Computed values

## water-induced Ge–O bond scission in aqueous Ge(OH)₃-OGe(OH)₃ (a molecular model of GeO₂), 2 further explicit waters, in pure water, an alternative to the lowest path found, associative path
ωB97M-V/SMD//B3LYP-D4 results
remark: this method missed its lab check
maximum Gibbs energy rise from the reactants or any minimum to a later transition state at 25 °C: 59.5 kJ/mol

## Si(CF₃)(OH)₂-OSiH₃ cluster (modelling a low-k film or a silane monolayer) undergoing Si-O bond cleavage by OH⁻ in water, 3 further explicit waters, etchant at 1 mol/L, an alternative to the lowest path found, associative path
r²SCAN-D4/SMD//B3LYP-D4 results
remark: this method missed its lab check
maximum Gibbs energy rise from the reactants or any minimum to a later transition state at 25 °C: 48.6 kJ/mol